| Crystal | Case | Functional | Remark | Result |
|---|---|---|---|---|
| hydroxylated α-Al₂O₃(0001) with a bridging OH density of 15.3 nm⁻² | band of the C-C stretch of CH bonded to two C (mixed with the bend of CH bonded to two C; the 2nd highest in wavenumber of 3 such; one mode per cell) at the reacting site after the step O-H* + SiPh(OMe)3 → O-SiPh(OMe)2* + MeOH, 1.4 nm² per periodic cell | rev-vdW-DF2 | not checked against measurements; the product may have lower forms | IR intensity per cell with the field normal to the surface 0.0 km/mol |
| α-cristobalite SiO2(101) with 4.9 single silanols per nm² | band of the bend of CH bonded to two C and Ru (the 5th highest in wavenumber of 6 such; 2 modes per cell) at the reacting site after the step O-H* + RuCpEt(CO)2 → O-Ru(C5H5)(CO)2* + C2H6, 1.6 nm² cell | rev-vdW-DF2 | not checked against measurements; the product may have lower forms | IR intensity per cell with the field normal to the surface 4.9 km/mol |
| otherwise H-saturated Si(110) surface | band of the bend of SiH bonded to three Si (6 modes per cell) beside the reacting site before the step SiHCl3(g) → SiCl3* + H* (at two bonded surface atoms (bare Si and bare Si)), 1.3 nm² per periodic cell | DFT (PBEsol) | not checked against measurements; rough, from few k-points | in-plane IR intensity per cell (x + y) 1600 km/mol |
| hydroxylated monoclinic HfO2(001), with 7.6 bridging OH per nm² | band of the Mo-Cl stretch of Cl bonded to Mo (one mode per cell) at the reacting site after the step O-H* + MoO2Cl2 → O-MoO2Cl* + HCl, 1.1 nm² cell | DFT (PBEsol) | not checked against measurements; the product may have lower forms; less sure, as it couples to atoms that were held | IR intensity per cell with the field normal to the surface 11 km/mol |
| β-Si3N4(10-10) with 4.5 NH2 and 4.5 NH per nm² | band of the scissor of NH2 bonded to Si (4 modes per cell) at the reacting site before the step N-H* + Hf(NMe2)4 → N-Hf(NMe2)3* + HNMe2, 1.3 nm² cell | rev-vdW-DF2 | not checked against measurements | IR intensity per cell with the field normal to the surface 72 km/mol |
| a-InGaZnO₄ with 6.9 surface OH sites per nm² | band of the Ga-O stretch of O bonded to Ga and Si (one mode per cell) at the reacting site after the step O-SiH2(NHtBu)* + H2O → O-SiH2(OH)* + tBuNH2 (earlier: SiH2(NHtBu)2 binds at O-H and loses NHtBu as tBuNH2), 1.2 nm² per periodic cell | DFT (PBEsol) | not checked against measurements; one small patch, and a learned potential made the glass; the product may have lower forms | IR intensity per cell with the field normal to the surface 5.5 km/mol |